Simulation summary

Crystal	Space group	Functional	Result
Ti$_2$CoZn$_2$	I4/mmm, #139	r²SCAN	net magnetization 0.3 μ_B/atom
La$_5$In$_2$Bi	I4/mcm, #140	r²SCAN	net spin moment with SOC 0.12 μB per formula unit
Ra$_2$ThS$_6$	P4$_2$/nmc, #137	r2SCAN+rVV10	per-atom electron population of the occupied Th(6d) states 2.4; per-atom electron population of the occupied Th(5f) states 0.7; thorium 5f band centre (filled states only, valence band top at zero) -1.45 eV; per-atom electron population of the occupied S(3p) states 4.7; sulfur 3p band centre (filled states only, valence band top at zero) -2.28 eV
MgPtTaO$_6$	P4$_2$nm, #102	r²SCAN	atomic volume 11 Å³ per atom